Calculated properties

At the r2SCAN+rVV10 level, a loss peak (mostly the rock of CH3 bonded to N) in the infrared difference spectrum (after less before, reacting groups only, field normal to the surface, 20 cm-1 line width) of the step NMe2* → MeN=CH2* + H* (earlier: NMe2 is adsorbed alone) on adsorbate-free Mo(110) (supercell cross-section 1.1 nm²) (remark: not checked against measurements; the product may have lower forms) shows a lost infrared intensity, normalised to one cell and quoted for a single line of matching height of 5.9 km/mol.